compound	space group	case	theory	remark	result	expt.
trigonal B9GeAl2Sb12	#156	dopant pair: middle	r2SCAN	doubtful: the cells may differ in a second way, such as a distortion that only some of them made, so their differences needn't come from the stated change	average DOS within approximately ±0.4 eV of the Fermi level 0.152 states/eV per atom	-
monoclinic AlGaSb2	#8	-	r2SCAN	doubtful: it includes the strain energy of another functional's geometry	formation energy 0.09 eV per atom	-
hexagonal MgS	#186	Ag incorporated on the Mg sublattice (AgMg) (site 1 of 2), 1/16 substitution	r2SCAN+rVV10	-	net spin magnetisation per cell 1 Bohr magnetons; maximum atom-resolved spin moment 0.215 Bohr magnetons	-
monoclinic CaGe2Sn3O6	#8	-	MACE-MPA-0 (machine-learned potential)	-	volume 18.7 Å³/atom	-
AlN	F-43m	-	HSE06@PBE	-	calculated VBM–CBM gap 4.59 eV	band gap 5.34 eV (zinc blende, indirect)
tetragonal In5P3As2(100) surface	#119	slab thickness = 6.4 Å	PET-OMat-S (machine-learned potential)	-	surface energy per unit area 0.55 J/m2	-
tetragonal Al2NiCo(110) surface	#123	slab thickness = 9.9 Å	r2SCAN	-	work function 4.88 eV	-
rhombohedral Ge7Si	#160	Al incorporated on the Ge sublattice (AlGe) (site 3 of 7), 1/28 substitution	LDA	-	calculated energy gap between occupied and unoccupied states 0.000 eV	-